Calculated properties

GGA-PBEsol predicts that Cd4Mg3ZnO8 (P1) has a mean electron mass of 0.17 m_e.
HSE06 hybrid DFT predicts that a neutral vacancy on the phosphorus sublattice (site 3 of 5) in Al₂As₃In₆P₅ (P1) (calculated in a cell of 32 atoms) has a calculated widest gap near the Fermi level of 0.658 eV and a calculated gap between filled and empty levels of 0.000 eV.
r2SCAN+SOC gives an aluminum dopant on a magnesium site in MgMoPt₆ (P4/mmm) (site fraction 1/4) a density of states within about 0.4 eV of the Fermi level of 0.656 states/eV per atom.
r2SCAN+D3(BJ)-ATM gives a neutral scandium antisite on the gallium site (site 1 of 2) in Ga₂In₃N₆Sc (P3m1) (calculated in a cell of 36 atoms) a calculated widest gap near the Fermi level of 1.281 eV and a calculated gap between filled and empty levels of 1.281 eV.